## ordered Ba₀.₅Sr₀.₅Ge₂P₂ (P2/m)
PET-OMAD-S (machine-learned potential) results
remark: doubtful: it includes the strain energy of another functional's geometry
ΔH_f: -0.43 eV atom⁻¹

## Ga2O3 (Ia-3)
r2SCAN meta-GGA results
calculated energy band gap: 3.25 eV
observed: Ga2O3 (C2/m): band gap 4.9 eV (direct)

## Be₃Hg₂ZnS₆ (P3m1), -2.4% (0001) biaxial strain
HSE06 hybrid DFT results
calculated lowest direct bandgap: 0.784 eV

## ordered Mg₀.₄Zn₀.₆Se₀.₆S₀.₄ (Cm)
r2SCAN meta-GGA results
D_calc: 3.989 g/cm³
average distance from each atom to its closest neighbor: 2.410 Å
lattice parameter a: 13.28 Å
b lattice parameter: 4.002 Å
c-axis lattice parameter: 9.811 Å
conventional unit-cell parameter β: 119.3 degrees